Formula	Symmetry	Theory	Result
cubic AlBaZn2	No. 225	hybrid DFT (HSE06)	mean magnitude of the group velocity on the Fermi surface 9.853 10⁵ m/s
orthorhombic Ni4SnY	No. 65	DFT-PBEsol	unit-cell edge length a 4.975 Å; lattice constant b 8.771 Å; unit-cell parameter c 4.057 Å; ρ_calc 8.300 g cm⁻³; mean NN distance 2.511 Å